First-principles data

- CoCr₇ (space group #229), far configuration: r²SCAN (remark: doubtful: the cells may be in different spin or electronic states, so their differences needn't come from the stated change) pair interaction energy E_int (negative values indicate attraction) 3.708 eV
- Ru₁₇Zr (space group #187), far configuration: r²SCAN (remark: doubtful) pair interaction energy E_int (negative values indicate attraction) 0.168 eV
- BaSr5TiO8 (space group P4/mmm), middle pair: PBEsol pair interaction energy E_int (negative values indicate attraction) -0.003 eV
- Pd₉Te₁₆N₂ (space group #1), middle pair: HSE06 (remark: doubtful: it includes the strain energy of another functional's geometry) pair interaction energy E_int (negative values indicate attraction) -0.896 eV
- Ta7BiGa4C4 (space group P-3m1), far pair: TM (remark: doubtful: it includes the strain energy of another functional's geometry) pair interaction energy E_int (negative values indicate attraction) -0.196 eV
- Ga4Al4ON7 (space group Cm), close pair: r²SCAN (remark: doubtful) pair interaction energy E_int (negative values indicate attraction) 0.371 eV
- Al₂In₅CdSb₈ (space group #81), middle pair: PBEsol (remark: doubtful) pair interaction energy E_int (negative values indicate attraction) 0.131 eV
- SnBGe10 (space group P1), close pair: r²SCAN (remark: doubtful) pair interaction energy E_int (negative values indicate attraction) 0.187 eV
- Ni₂Zr₆Si₅Ge (space group #1), middle pair: mBEEF (remark: doubtful: it includes the strain energy of another functional's geometry) pair interaction energy E_int (negative values indicate attraction) 0.010 eV
- SnCd₆Si₅P₉As₃ (space group #1), short dopant–dopant distance: r2SCAN+SOC (remark: doubtful: it includes the strain energy of another functional's geometry) pair interaction energy E_int (negative values indicate attraction) 0.035 eV
- Pd₈CdTe₆ (space group #1), far configuration: HSE06 (remark: doubtful: it includes the strain energy of another functional's geometry) pair interaction energy E_int (negative values indicate attraction) 0.109 eV
- Al₄Ir₂Ru₅CoTi₄ (space group #44), middle pair: HSE06 (remark: doubtful: it includes the strain energy of another functional's geometry) pair interaction energy E_int (negative values indicate attraction) 0.142 eV
- Zr6PS9Te2, sheet, close pair: r²SCAN (remark: doubtful) pair interaction energy E_int (negative values indicate attraction) -0.734 eV
- PtPd₈Te₆ (space group #1), far configuration: SevenNet-0 (machine-learned potential) pair interaction energy E_int (negative values indicate attraction) -0.190 eV
- Na₆P₂SbSe₇ (space group #8), short dopant–dopant distance: SOGGA11 (remark: doubtful: it includes the strain energy of another functional's geometry) pair interaction energy E_int (negative values indicate attraction) -1.227 eV
- In6SnP4As2Sb (space group C2), close pair: r²SCAN (remark: doubtful: the reference from which the result counts may be unsound) pair interaction energy E_int (negative values indicate attraction) -0.098 eV
- Rh₄BaSO₇ (space group #166), far configuration: PBEsol pair interaction energy E_int (negative values indicate attraction) -0.055 eV
- Bi₂Ca₁₅Sr₃Te₁₆ (space group #12), middle pair: HSE06 (remark: doubtful: it includes the strain energy of another functional's geometry) pair interaction energy E_int (negative values indicate attraction) -0.256 eV
- Ta₆S₁₁Br (space group #157), middle pair: HSE06+D3(BJ) (remark: doubtful: it includes the strain energy of another functional's geometry) pair interaction energy E_int (negative values indicate attraction) -0.334 eV
- RuSi₇Ge₈ (space group #8), short dopant–dopant distance: HSE06 (remark: doubtful: it includes the strain energy of another functional's geometry) pair interaction energy E_int (negative values indicate attraction) 0.259 eV
- Ta₇YSe₄ (space group #12), short dopant–dopant distance: HSE12 (remark: doubtful: it includes the strain energy of another functional's geometry) pair interaction energy E_int (negative values indicate attraction) -0.241 eV
- Mg2Ag4Ga2OF13 (space group Pm), middle pair: PET-OMat-S (machine-learned potential) (remark: doubtful) pair interaction energy E_int (negative values indicate attraction) 0.132 eV
- Re₂Zr₁₃Te₁₂ (space group #8), far configuration: SevenNet-l3i5 (machine-learned potential) pair interaction energy E_int (negative values indicate attraction) 0.653 eV
- Ga₂In₅CdAs₆Sb₂ (space group #8), far configuration: PBEsol (remark: doubtful) pair interaction energy E_int (negative values indicate attraction) 0.027 eV